Simulation summary

Task: estimate the r²SCAN+rVV10 result for a film of In(110) (I4/mmm) on Ti₅Si₃(10-10) (P6₃/mcm).
Answer: ideal work of separation 2.67 J/m², minimum distance across the interface d_min 2.69 Å and Φ(In) − Φ(Ti₅Si₃) 0.47 eV

Q: What does r²SCAN+rVV10 give for a film of Nb₅Si₃(101) (I4/mcm) on Ta₃N₅(001) (Cmcm) (remark: this method failed a lab check: work of separation)?
A: The ideal work of separation is 3.26 J/m².

Q: What does r²SCAN+rVV10 give for the Rh(001)–tetragonal zirconia-type ZrO₂(101) interface (remark: this method failed a lab check: a work of adhesion's change between two substrates)?
A: The ideal work of separation is 1.65 J/m², the adhesion work (no more than twice the surface energy of the metal) is 1.65 J/m² and the contact angle is 118 °.

Task: estimate the r²SCAN+rVV10 result for C2/c Cu6Sn5(110) on Pmmn Cu3Al(001).
Answer: ideal work of separation 2.52 J/m², minimum distance across the interface d_min 2.36 Å and Φ(Cu₆Sn₅) − Φ(Cu₃Al) -0.48 eV